HfO2 in Pca21, Mg on Hf's site next to Sr on Hf's site; PBE0 (remark: the host may rearrange around Mg_Hf–Sr_Hf(-2)); E_b (energy cost of separating the pair) for Mg_Hf′′ + Sr_Hf^{×} → (Mg_Hf–Sr_Hf)′′: 1.24 eV